## the reaction SiCl2SiCl3* → SiCl3* + SiCl2* on Si-terminated PtSi(011) (axes b < a < c)
harmonic transition-state theory on rev-vdW-DF2 results
remark: this method missed its lab check on barriers; the saddle is mainly another motion than the bond's breaking; further bonds break past the saddle
log10 of the forward rate constant in s⁻¹ at 200 °C: 5.6
log10 of the forward rate constant in s⁻¹ at 300 °C: 6.8
log10 of the forward rate constant in s⁻¹ at 400 °C: 7.7
log10 kb (s⁻¹ per site, unit coverages) at 300 °C: 2.0